Computed values

unsupported 8-cation-layer (011) slab cleaved from ferroelectric o-ZrO2 (Pca21), polar c axis, 1 O replaced by N on the positive surface and as many H⁺ adsorbed on the negative surface per 38 Å² cell; HSE06 on r2SCAN+rVV10 geometries (remark: not checked against measurements; sensitive to the arrangement of H); vacuum level at the polarization's positive face minus that at its negative face 0.27 eV
unsupported 2-cation-layer (001) slab cleaved from ferroelectric o-HfO2 (Pca21), polarized along c, with OH⁻ and H⁺ bound to the positive and negative surfaces respectively, each at a coverage of 1 per 26 Å²; r2SCAN+rVV10 (remark: not checked against measurements; sensitive to the arrangement of H); vacuum level at the polarization's positive face minus that at its negative face 0.31 eV
a free-standing (011) film of 12 cation layers cut from polar orthorhombic (Pca21) Hf0.5Zr0.5O2, polar axis c, Hf and Zr in alternate planes, with 1 × (OH⁻ added on the positive face and H⁺ added on the negative face) per 37 Å² cell; PBEsol on r2SCAN+rVV10 geometries (remark: not checked against measurements; sensitive to the arrangement of H); vacuum level at the polarization's positive face minus that at its negative face 1.22 eV
(0001) slab in vacuum with 6 cation layers cleaved from bulk wurtzite AlN (space group P6_3mc), 2×2 slab, positive and negative faces covered with OH⁻ and H⁺, respectively, at 3 per 33 Å² each; LDA on r2SCAN+rVV10 geometries (remark: not checked against measurements; sensitive to the arrangement of H); vacuum level at the polarization's positive face minus that at its negative face 1.55 eV
(0001) slab in vacuum with 6 cation layers cleaved from bulk wurtzite GaN (space group P6_3mc), 3 each of F⁻ and H⁺ adsorbed on the positive and negative surfaces, respectively, per 2×2 cell of 35 Å²; LDA on r2SCAN+rVV10 geometries (remark: not checked against measurements; sensitive to the arrangement of H); vacuum level at the polarization's positive face minus that at its negative face 3.45 eV